Simulation summary

RPBE run on Al-site Cl at the [11̄0] symmetric tilt Σ3 (111) grain boundary in CsCl-type RuAl, A = 0.62 nm² per solute (remark: not checked against measurements) finished: min E_seg vs. substitutional solute in bulk RuAl (E_seg < 0: segregation favored) = -1.00 eV